DFT results

| Formula | Space group | Case | Method | Result |
|---|---|---|---|---|
| TiZrCo4Si4 | Pmmn | m/n superlattice, m = 2, n = 2 | DFT-r2SCAN | density 6.258 g/cm³; mean distance to the nearest neighbour 2.327 Å; lattice constant a 3.675 Å; lattice constant b 9.580 Å; lattice constant c 7.343 Å; mean distance from Zr to its 16 nearest neighbours 2.941 Å |
| chalcopyrite MgGeSb2 | - | - | DFT-HSE06 | density 4.515 g/cm³; mean distance to the nearest neighbour 2.692 Å; lattice constant a 6.418 Å; lattice constant c 12.16 Å; mean distance from Sb to its 4 nearest neighbours 2.733 Å |
| GaInRb2As2H2 | P3m1 | m/n superlattice, m = 3, n = 3 | DFT-HSE06 | density 4.215 g/cm³; mean distance to the nearest neighbour 2.210 Å; lattice constant a 4.223 Å; lattice constant c 38.83 Å; mean distance from Ga to its nearest neighbour 1.637 Å; mean distance from In to its nearest neighbour 1.829 Å |
| Pd3TaMg2 | P4/mmm | - | DFT-r2SCAN | density 9.651 g/cm³; mean distance to the nearest neighbour 2.754 Å; mean distance from Pd to its 12 nearest neighbours 2.820 Å |